Calculated properties

At the r²SCAN level, a neutral N vacancy in Y3AgN [Pnma] shows a change in total cell magnetization due to one vacancy of 0.00 μB. According to derived from a search for surface states (r2SCAN), zinc-blende magnesium selenide has a fraction of the bulk semilocal band gap retained at the surface of 98 %. According to RPBE, the (103) surface of ThRh2Ge2 [I4/mmm] has a RPBE Ead(CO) of -0.922 eV. At the r2SCAN+rVV10 level, B2 RuGa(110) surface shows an E_surf of 2.2 J m⁻². According to r2SCAN+rVV10, stannite-type CuZn2GaSe4 has an equilibrium crystal shape (ECS) elongation of 1.04, a flatness of the Wulff construction of 1, a percentage area of the main crystallographic form in the equilibrium habit of 57 %, a surface energy weighted by Wulff facet area fractions of 0.59 J m⁻², a formation energy E_f of 5 nm NPs of -0.585 eV atom⁻¹ and an equilibrium morphology sphericity of 0.92. According to r2SCAN+rVV10, Tl2Pb2Te3 [C2/c, monoclinic] has a net magnetization of 0.0 μB/atom. At the r²SCAN level, Ta2MoOs [Fm-3m, cubic] shows a bulk elastic modulus of 280 GPa. At the r2SCANh level, Be15SnSe8S8 [Fmm2, orthorhombic] shows a theoretical electronic band gap of 1.4 eV.